DFT results

Compound, Space group, Theory, ΔEf [eV atom⁻¹]
YCa2NaCl8, #10, r2SCAN+rVV10, -2.6